HISS gives W_Ga with an additional H near the a-SiO2/a-InGaZnO4 interface, model 2 (a-InGaZnO4 side of interface 1, d = 2.5 Å) (remark: one site in one model; includes a wider rearrangement of the stack; the passivant doesn't stay bonded at the defect; an unsure charge correction; its depth differs with its charge; not checked against measurements) a passivation reaction energy (negative if exothermic) exchanging atoms with H2 molecules (Fermi level at mid-gap of amorphous InGaZnO4) of -2.34 eV.